{"formula": "ordered Sn₀.₂₅Ge₀.₇₅S", "sg": "P3m1", "xc": "rVV10", "remark": "without LO-TO splitting", "top optical phonon [cm⁻¹]": 308}
{"formula": "FeMnTe₂", "sg": "P4̄m2", "xc": "rVV10", "remark": "doubtful: the cells may be in different spin or electronic states, so their differences needn't come from the stated change", "elastic constant C12 [GPa]": 52.27, "elastic constant C13 [GPa]": 21.05, "elastic constant C33 [GPa]": 47.25, "elastic constant C44 [GPa]": 16.01, "largest spin moment on one atom [μB]": 2.241}
{"formula": "Cl₆In₂RbY", "sg": "R3", "xc": "SevenNet-0 (machine-learned potential)", "shear modulus (Hill average) [GPa]": 2.59, "Young's modulus (Hill average) [GPa]": 7.40, "elastic constant C11 [GPa]": 26.04, "elastic constant C12 [GPa]": 22.01, "elastic constant C13 [GPa]": 13.02, "elastic constant C33 [GPa]": 15.46}
{"formula": "AsCa₄OSb", "sg": "I4mm", "case": "+1.6% (100) biaxial strain", "xc": "LDA", "lowest optical phonon at the zone centre (negative if imaginary) [cm⁻¹]": 87.53}
{"formula": "CdN₂Si", "sg": "I4̄2d", "case": "-0.75% (001) biaxial strain", "xc": "PET-OMAD-S (machine-learned potential)", "volume [Å³ per atom]": 12}
{"formula": "D03 AlFe₃", "xc": "AM05", "net moment [μB per atom]": 1.4, "observed": "saturation moment per atom 1.3 μB"}
{"formula": "In3Al3PSb5", "sg": "P3m1", "xc": "MACE-MPA-0 (machine-learned potential)", "volume [Å³ per atom]": 31}
{"formula": "L12 ZrPt3", "sg": "Pm-3m", "case": "+1.5% biaxial strain in the (001) plane", "xc": "LDA", "lowest optical phonon at the zone centre (negative if imaginary) [cm⁻¹]": 109.5}
{"formula": "AuLa₂Si₂Zn", "sg": "P6̄m2", "xc": "PET-OMAD-S (machine-learned potential)", "remark": "without LO-TO splitting", "top optical phonon [cm⁻¹]": 312}
{"formula": "Cl₆CsSrTl", "sg": "P312", "xc": "HSE12", "theoretical smallest direct gap [eV]": 4.225}
{"formula": "ZnAl2O4 spinel", "sg": "Fd-3m", "case": "-2.25% uniaxial strain along [110]", "xc": "mBEEF", "energy relative to the unstrained cell [meV/atom]": 4.699, "uniaxial stress, positive in tension [GPa]": -6.838}
{"formula": "Cu₂InSn₃", "sg": "P6̄m2", "xc": "r2SCAN", "resistivity times mean free path, ρλ (along c) [10⁻¹⁶ Ω m²]": 9.797}
{"formula": "PtSeS", "sg": "P2/m", "xc": "BEEF-vdW", "remark": "doubtful: it relaxed to a cell whose proportions differ from the given one's by over 8%", "energy of formation [eV per atom]": -0.4}
{"formula": "Cl₆HfLi₂", "sg": "P3̄1m", "xc": "r²SCAN+D3(BJ)", "theoretical band gap [eV]": 4.5}
{"formula": "Ruddlesden–Popper Sr3Ti2O7", "sg": "I4/mmm", "xc": "r2SCAN", "energy of formation [eV per atom]": -3.4}
{"formula": "CaGa₂Ni₂Sc", "sg": "P3̄m1", "xc": "r2SCAN", "density of states within about 0.2 eV of the Fermi level [states/eV per atom]": 0.692}